Computed values

[r²SCAN] AuMgCa4 [No. 216], In-on-Mg substitution, on 1 of 4 sublattice sites: energy of substitution = -1.1 eV
[r²SCAN] Sc3Se2 [No. 62], W-on-Sc substitution (site 2 of 3), on 1 of 24 sublattice sites: energy of substitution = 3.5 eV